formula & space group & case & theory & electron affinity [eV] & experiment \\
\hline
CdMgTe2 & P3m1 & (11-20) surface, 6.9 Å film & LDA & 3.47 & - \\
SnGe$_{2}$Te$_{3}$ & #8 & (010) slab, 6.5 Å slab & HSE06 & 4.16 & - \\
zinc-blende gallium bismuthide & - & (110) slab, 4.5 Å slab & PBEsol & 3.80 & - \\
pyrite-type zinc diselenide & - & (110) slab, 9.0 Å slab & HSE06 & 3.99 & - \\
w-BN & P63mc & (11-20) surface, 6.4 Å film & PBEsol & 2.98 & BN (cubic, F-43m): electron affinity = -0.3 eV \\
layered hexagonal aluminum nitride & - & (10$\bar{1}$0) slab, 5.7 Å slab & PBE+D3(BJ) & 3.25 & AlN (P63mc): electron affinity = 1.9 eV \\
rhombohedral CsGeCl3 & R3m & (11-20) surface, 3.9 Å film & r2SCAN & 1.99 & - \\
hexagonal Na3Sb & P63/mmc & (0001) surface, 14.2 Å film & HSE06 & 2.04 & Na3Sb (P63/mmc): electron affinity = 2.1 eV \\